compound; case; theory; remark; result
cyclo-C(CH3)CH(O)CHCCH_ads at the Ir(100) surface; -; optB88-vdW//rev-vdW-DF2; the same calculation in rev-vdW-DF2 missed its lab check; formation energy (against CH4(g), H2O(g) and H2(g)) 5.37 eV
adsorbed CHCHCCHCHCHCC on Rh(100); -; RPBE//rev-vdW-DF2; the same calculation in rev-vdW-DF2 missed its lab check; formation energy (against CH4(g) and H2(g)) 9.80 eV
COOH adsorbed on Ru(10-15) precovered with 8.9 CO per nm²; 1.35 nm² cell; optB88-vdW//rev-vdW-DF2; "the same calculation in rev-vdW-DF2 missed its lab check on clean surfaces; the layer rearranges into a higher form than its reference, and a lower one may exist; the search may have missed a lower arrangement of the layer"; "formation energy (against H2O(g), CH4(g) and H2(g)) 1.27 eV; change in adsorption energy from the clean surface (positive if weaker) 0.57 eV"